Calculated properties

- Sr2HfTiO6 [No. 38], -3% biaxial strain in the (001) plane, other dimensions held: DFT (PBE) (remark: doubtful) conduction-band effective mass 1.96 m_0
- Ca2PH [P-6m2], at 6 GPa: DFT (PBEsol) conduction-band effective mass 1.48 m_0
- β-Si3N4, +2% biaxial strain in the (0001) plane, other dimensions held: DFT (PBEsol) (remark: doubtful) conduction-band effective mass 0.81 m_0; vs lab value: Si3N4 (amorphous): electron mass = 0.5 m_e (film, approximate value)
- KLaTi2O6 [No. 38], +1.2% shear strain between [001] and [100]: PBE+U conduction-band effective mass 1.07 m_0
- BeZn3S4 [No. 156]: PBEsol+D3(BJ) conduction-band effective mass 0.21 m_0
- SnSi4C5 [R3m], +3.6% biaxial strain in the (11-20) plane: DFT (PBEsol) conduction-band effective mass 0.37 m_0
- CdSn3O4 [No. 99]: r2SCAN+rVV10 conduction-band effective mass 0.91 m_0
- vacancy-ordered double perovskite Cs2TiCl6: TASK conduction-band effective mass 3.75 m_0
- PbSi7C8 [P3m1]: GFN1-xTB (tight binding) conduction-band effective mass 0.57 m_0
- ScHf2TaO8 [I-4], +3% biaxial strain in the (001) plane, other dimensions held: DFT (PBE) conduction-band effective mass 1.79 m_0
- Zn2Ge2AsP3 [No. 5], at 1.5 GPa: DFT (PBEsol) (remark: doubtful) conduction-band effective mass 0.36 m_0
- In6Se5S, 2D slab: PBE+D3(BJ) conduction-band effective mass 0.19 m_0
- ordered Ge0.5Si0.5O2 [No. 187], at 4 GPa: LAK conduction-band effective mass 0.55 m_0
- Ag2GaAlO4 [Pc]: DFT (r2SCAN) conduction-band effective mass 0.32 m_0
- ordered Sn0.5Si0.5O2 [No. 5], +0.5% uniaxial strain along [010]: DFT (PBE) conduction-band effective mass 0.64 m_0
- spinel MgRh2O4, +1% biaxial strain in the (111) plane: DFT (PBEsol) conduction-band effective mass 0.70 m_0
- BaSrTi2O6 [No. 123]: DFT (r2SCAN) conduction-band effective mass 0.62 m_0
- B3 AlSb, -3% biaxial strain in the (001) plane: DFT (LDA) conduction-band effective mass 0.30 m_0; vs lab value: unstrained AlSb (F-43m): electron mass = 0.39 m_e (300 K)
- clinopyroxene MgGeO3 [No. 15], +3.6% uniaxial strain along [001], other dimensions held: DFT (PBE) conduction-band effective mass 0.35 m_0
- Sb4Se3Te3, sheet, +1.5% biaxial strain in its plane: DFT (PBEsol) conduction-band effective mass 0.10 m_0
- GeTe, 2D slab: DFT (PBEsol) (remark: doubtful) conduction-band effective mass 0.10 m_0
- ordered Mg0.5Zn0.5Se [No. 156]: DFT (PBEsol) conduction-band effective mass 0.14 m_0
- PbSiS4 [No. 82], at 3 GPa: rev-vdW-DF2 conduction-band effective mass 0.36 m_0
- Sb2STe2, 2D slab: GLLB-SC conduction-band effective mass 0.18 m_0